β-MgCl2 in P-3m1, neutral Cl interstitial, under +1% of biaxial strain in the (0001) plane, 72-atom cell, Mg-rich
functional: rVV10
defect formation enthalpy ΔH<sub>f</sub>: 5.5 eV

SnSi2Ge3 in P3m1, neutral Si vacancy (site 2 of 2), 24-atom cell, from the pure elements
functional: WC
remark: doubtful: it includes the strain energy of another functional's geometry
defect formation enthalpy ΔH<sub>f</sub>: 2.2 eV

Li<sub>8</sub>O<sub>6</sub>Ti in P6<sub>3</sub>cm, no. 185, neutral vacant O site (VO) (next to 6 Li and 1 Ti), 30 atoms per supercell, pure elements as reference
functional: PBEsol
defect formation enthalpy ΔH<sub>f</sub>: 6.3 eV

gallium phosphide, neutral vacant P site (VP), 32-atom simulation cell, P-rich chemical potentials
functional: LDA
defect formation enthalpy ΔH<sub>f</sub>: 3.6 eV

MoRu in P-6m2, neutral Mo-on-Ru antisite, under +1.2% of biaxial strain in the (0001) plane, 36-atom cell, Mo-rich
functional: PBEsol
defect formation enthalpy ΔH<sub>f</sub>: 0.9 eV

hafnium silicon selenide in Pmmn, no. 59, neutral Se on the Hf site (SeHf), 24-atom supercell at -1% equibiaxial strain parallel to (100), pure elements as reservoirs
functional: PBEsol
defect formation enthalpy ΔH<sub>f</sub>: 4.2 eV

ordered Hg<sub>0.4</sub>Zn<sub>0.6</sub>S<sub>0.4</sub>Te<sub>0.6</sub> in Cm, no. 8, neutral vacant S site (VS) (next to 4 Hg), 30 atoms per supercell, pure elements as reference
functional: PBEsol
remark: doubtful
defect formation enthalpy ΔH<sub>f</sub>: 1.0 eV

Be<sub>4</sub>NiSi in F-43m, no. 216, neutral vacant Be site (VBe), 24 atoms per supercell, pure elements as reference
functional: PBE
remark: doubtful: it includes the strain energy of another functional's geometry
defect formation enthalpy ΔH<sub>f</sub>: 0.2 eV